[rev-vdW-DF2] CH3Cl adsorbed on Si-terminated CoSi2(111): longest C–H bond in the adsorbed species = 1.10 Å, intra-adsorbate C–Cl bond length = 1.80 Å